Computed values

Q: What does r2SCAN with HSE06 band edges give for C_{O} in rhombohedral barium titanate (remark: such peaks were too low in GaN)?
A: The vertical emission energy for radiative hole capture by the 0 state is 0.79 eV.

Q: What does DD-RSH-CAM give for Re_{C} in diamond (carbon)?
A: The nearest-neighbour Re–C distance, charge state +1 is 1.83 Å, the Re off-site displacement, q = +1 is 0.04 Å, the nearest-neighbour Re–C distance, charge state 0 is 1.83 Å, the Re off-site displacement, q = 0 is 0.02 Å, the nearest-neighbour Re–C distance, charge state -1 is 1.83 Å and the Re off-site displacement, q = -1 is 0.01 Å.